Computed values

With r2SCAN, we obtain for the (001) surface of NaSr15Ir8Ta8O48 in P1 (remark: may be polar) a surface energy of 1.37 J/m2.
With r2SCAN, we obtain for the (0001) surface plane of hexagonal Ba₁₀V₆O₂₅ in P6̄, no. 174 a surface energy of 0.53 J/m2.
Calculations on the (101̄1) surface plane of hexagonal AgPb₄V₃O₁₂ in P6₃, no. 173 with r2SCAN yield a surface energy of 0.39 J/m2.
Calculations on the (100) surface plane of monoclinic BeAl₂SnN₄ in Cm, no. 8 with r2SCAN (remark: may be polar) yield a surface energy of 2.69 J/m2.
With r2SCAN, we obtain for the (011̄1) surface plane of trigonal Sr₉Sn₃O₂ in P3̄m1, no. 164 (remark: perhaps lowered by a distortion) a surface energy of 0.65 J/m2.
With r2SCAN, we obtain for the (011̄) surface plane of triclinic Ca₂MgTeO₆ in P1̄, no. 2 (remark: may be polar) a surface energy of 1.87 J/m2.
Calculations on the (101) surface plane of triclinic Mg₁₆Sb₈N₂₃Cl in P1, no. 1 with r2SCAN (remark: may be polar) yield a surface energy of 1.31 J/m2.
With r2SCAN+rVV10, we obtain for the (010) surface of Al5As3S3 in Pmc21 a surface energy of 0.68 J/m2.
With r2SCAN+rVV10, we obtain for the (010) surface plane of orthorhombic Al₅Sb₃Te₃ in I2₁2₁2₁, no. 24 a surface energy of 0.67 J/m2.
With r2SCAN+rVV10, we obtain for the (210) surface plane of tetragonal Ge₃Se₄Br₄ in P4̄2m, no. 111 a surface energy of 0.09 J/m2.
With r2SCAN, we obtain for the (110) surface plane of orthorhombic Pt₂Sb in Pnma, no. 62 a surface energy of 0.50 J/m2.
Calculations on the (221) surface of Pt2GaGe3 in Pn-3m with r2SCAN yield a surface energy of 0.89 J/m2.